DFT results

Calculations on an unsupported 7-cation-layer slab model of the (0001) surface of α-Al₂O₃ (corundum, R3̄c) (indexed on a 4.8 × 4.8 × 13.0 Å cell, 2×2 cell, bare, doped with 1 Y for Al per 78 Å² cell, dopants in the outermost cation layer) with LDA on r²SCAN+rVV10 geometries (remark: not checked against measurements) yield a solution energy (taking up bixbyite Y2O3 and giving off corundum) of 0.400 eV per Y and a change in the vacuum level difference across the slab relative to the undoped slab (surface closer to the dopants minus surface farther away) of -1.28 eV.

With LDA on r²SCAN+rVV10 geometries, we obtain for a freestanding HfO₂ membrane with (1̄11) faces and 6 cation layers, derived from the monoclinic P21/c polymorph (bare, doped with 1 Y for Hf and 1 interstitial H per 44 Å² cell, dopants in the middle layers) (remark: not checked against measurements) a solution energy (taking up bixbyite Y2O3 and H2O and giving off monoclinic HfO2) of -0.157 eV per Y and a vacuum-level step change abs(ΔE_vac(doped) − ΔE_vac(undoped)) of 0.13 eV.